formula, space group, method, result
Y4Ga3Al, Pmm2, r²SCAN, Y 4d orbital occupancy per atom 1.9; occupied Y 4d band center relative to the Fermi level -1.48 eV; Ga 4s orbital occupancy per atom 1.1; occupied Ga 4s band center relative to the Fermi level -6.19 eV; Ga 4p orbital occupancy per atom 2.5; occupied Ga 4p band center relative to the Fermi level -1.78 eV
Ti4Pd3Pt, Pmmm, r²SCAN, Ti 3d orbital occupancy per atom 2.8; occupied Ti 3d band center relative to the Fermi level -2.13 eV; Pd 4d orbital occupancy per atom 9.2; occupied Pd 4d band center relative to the Fermi level -3.96 eV; Pt 5d orbital occupancy per atom 8.9; occupied Pt 5d band center relative to the Fermi level -4.40 eV
CaCoNi, Imma, r²SCAN, Ni 3d orbital occupancy per atom 9.0; occupied Ni 3d band center relative to the Fermi level -1.81 eV; Co 3d orbital occupancy per atom 7.9; occupied Co 3d band center relative to the Fermi level -2.35 eV
La6ScTe8, R-3, r2SCAN+rVV10, La 5d orbital occupancy per atom 2.1; La 4f orbital occupancy per atom 0.2; occupied La 4f band center relative to the Fermi level -2.36 eV; Sc 3d orbital occupancy per atom 1.9; occupied Sc 3d band center relative to the Fermi level -2.46 eV; Te 5s orbital occupancy per atom 1.6
C2H2KN9, P21/c, r2SCAN+rVV10, H 1s orbital occupancy per atom 0.5; occupied H 1s band center relative to the valence band maximum -7.87 eV
SrFeGa4, Pmma, r²SCAN, Fe 3d orbital occupancy per atom 6.9; occupied Fe 3d band center relative to the Fermi level -2.40 eV; Ga 4s orbital occupancy per atom 1.2; occupied Ga 4s band center relative to the Fermi level -6.08 eV; Ga 4p orbital occupancy per atom 2.2; occupied Ga 4p band center relative to the Fermi level -3.24 eV
Ti5Ru6Ga, Immm, r²SCAN, Ga 4p orbital occupancy per atom 2.4; occupied Ga 4p band center relative to the Fermi level -3.47 eV
Ba2In5As5, Pnma, r2SCAN+rVV10, Ba 5p orbital occupancy per atom 6.0; occupied Ba 5p band center relative to the valence band maximum -14.08 eV; In 5s orbital occupancy per atom 1.1; occupied In 5s band center relative to the valence band maximum -5.93 eV; In 5p orbital occupancy per atom 1.8; As 4s orbital occupancy per atom 1.6
Hf4Ni15Ga, P4/mmm, r²SCAN, Ga 4p orbital occupancy per atom 2.5; occupied Ga 4p band center relative to the Fermi level -4.27 eV
Rb2HgSnBr6, R-3, r2SCAN+rVV10, Sn 5p orbital occupancy per atom 1.5; Br 4p orbital occupancy per atom 5.6; occupied Br 4p band center relative to the valence band maximum -2.59 eV
Ag5AtF4, C2/m, r²SCAN, Ag 4d orbital occupancy per atom 9.9; occupied Ag 4d band center relative to the Fermi level -2.59 eV; At 6p orbital occupancy per atom 5.2; occupied At 6p band center relative to the Fermi level -3.00 eV; F 2p orbital occupancy per atom 5.7; occupied F 2p band center relative to the Fermi level -4.25 eV
FeRuRh6, P4/mmm, r²SCAN, Fe 3d orbital occupancy per atom 6.4; occupied Fe 3d band center relative to the Fermi level -3.72 eV; Ru 4d orbital occupancy per atom 7.1; occupied Ru 4d band center relative to the Fermi level -3.15 eV; Rh 4d orbital occupancy per atom 8.2; occupied Rh 4d band center relative to the Fermi level -3.08 eV